According to r²SCAN+rVV10, Ti single atom + V_S(top) + V_S(bottom), same column, in free-standing 1H-MoS₂ monolayer (at the energy maximum along the penetration reaction coordinate) has an energy required to deform the sheet of 3.91 eV. At the r²SCAN+rVV10 level, single Ta atom on freestanding pristine monolayer TiS₂ in the 1T phase (at the energy maximum along the penetration reaction coordinate) shows an energy required to deform the sheet of 5.21 eV. At the r²SCAN+rVV10 level, single Mg atom on freestanding pristine monolayer PtSe₂ in the 1T phase (at the energy maximum along the penetration reaction coordinate) shows an energy required to deform the sheet of 4.49 eV. At the r²SCAN+rVV10 level, isolated Mo atom on free-standing monolayer 1H-MoS₂ stretched biaxially by 2%, with two closest-spaced S vacancies on opposite faces (at the energy maximum along the penetration reaction coordinate) shows an energy required to deform the sheet of 2.86 eV. According to r²SCAN+rVV10, one W atom on free-standing monolayer h-BN with a single B vacancy, at 2% biaxial tension (at the transition state for passing through) has an energy required to deform the sheet of 0.94 eV. At the r²SCAN+rVV10 level, one Ta adatom on free-standing monolayer h-BN with a Stone-Wales defect (at the energy maximum along the penetration reaction coordinate) (remark: the atom heals the defect; the saddle is unconfirmed) shows an energy required to deform the sheet of 1.37 eV. At the r²SCAN+rVV10 level, one Hf atom on free-standing monolayer h-BN with a single N vacancy (at the transition state for passing through) (remark: the highest hop lies on one face, not in the crossing) shows an energy required to deform the sheet of 8.20 eV. According to r²SCAN+rVV10, one Mn atom on suspended single-layer h-BN with a 21.8° tilt GB made of 5-7 rings, B-B bonded (at the energy maximum along the penetration reaction coordinate) has an energy required to deform the sheet of 5.02 eV. According to r²SCAN+rVV10, one Ti atom on free-standing monolayer 1H-MoSe2 with O in place of one Se of the upper face (at the transition state for passing through) has an energy required to deform the sheet of 5.62 eV. According to r²SCAN+rVV10, lone Mg atom on a substrate-free pristine hexagonal bilayer SiO₂ membrane (at the energy maximum along the penetration reaction coordinate) has an energy required to deform the sheet of 0.17 eV. At the r²SCAN+rVV10 level, one Li atom on a free-standing octahedral (1T) TiS₂ monolayer missing one S atom from its upper face (at the energy maximum along the penetration reaction coordinate) shows an energy required to deform the sheet of 0.71 eV. According to r²SCAN+rVV10, single Co atom on freestanding GaSe monolayer with one Se vacancy in the top Se layer (at the energy maximum along the penetration reaction coordinate) has an energy required to deform the sheet of 0.70 eV. According to r²SCAN+rVV10, single Na atom on suspended monolayer h-BN with a B monovacancy, 2% biaxial tension applied (at the energy maximum along the penetration reaction coordinate) has an energy required to deform the sheet of 1.03 eV. According to r²SCAN+rVV10, an isolated Au atom on suspended defect-free single-layer 2H-MoS₂, strained 2% biaxially in tension (at the energy maximum along the penetration reaction coordinate) has an energy required to deform the sheet of 6.55 eV. According to r²SCAN+rVV10, one Ne atom on free-standing monolayer 1H-WS2 with two S vacancies, one in each face and as close as they can be (activated complex for permeation) (remark: bonds of the sheet break open; new bonds form within the sheet) has a host-sheet strain energy E_strain of 5.18 eV and a magnetic moment from the integrated net spin density of 0.00 Bohr magnetons. At the r²SCAN+rVV10 level, W single atom + V_Se(top) + V_Se(bottom), same column, in free-standing 1H-WSe₂ monolayer (at the energy maximum along the penetration reaction coordinate) shows an energy required to deform the sheet of 4.34 eV. According to r²SCAN+rVV10, In single atom on free-standing 1L h-BN with a four-atom vacancy cluster (one N plus three neighbours) whose 6 rim atoms are substituted by O (at the energy maximum along the penetration reaction coordinate) has an energy required to deform the sheet of 0.20 eV. At the r²SCAN+rVV10 level, an isolated W atom on suspended defect-free single-layer 2H-MoS₂, strained 6% biaxially in tension (at the energy maximum along the penetration reaction coordinate) shows an energy required to deform the sheet of 2.26 eV. According to r²SCAN+rVV10, one V atom on free-standing monolayer 1T-SnS2 with two S vacancies, one in each face and as close as they can be (at the transition state for passing through) has an energy required to deform the sheet of 2.10 eV. According to r²SCAN+rVV10, one Ni atom on a free-standing octahedral (1T) PtS₂ monolayer missing one S atom from its upper face (at the energy maximum along the penetration reaction coordinate) has an energy required to deform the sheet of 3.80 eV. At the r²SCAN+rVV10 level, single Au atom on suspended pristine single-layer h-BN, 6% biaxial tension applied (at the energy maximum along the penetration reaction coordinate) shows an energy required to deform the sheet of 7.87 eV. At the r²SCAN+rVV10 level, one Pt atom on free-standing monolayer h-BN with a divacancy (at the transition state for passing through) shows an energy required to deform the sheet of 1.47 eV. At the r²SCAN+rVV10 level, one In atom on free-standing graphene with a divacancy whose 4 rim atoms are replaced by N and O in turn (at the transition state for passing through) shows an energy required to deform the sheet of 3.70 eV. At the r²SCAN+rVV10 level, one Mo atom on free-standing monolayer 1H-WSe2 with two neighbouring empty Se columns (at the transition state for passing through) shows an energy required to deform the sheet of 2.77 eV.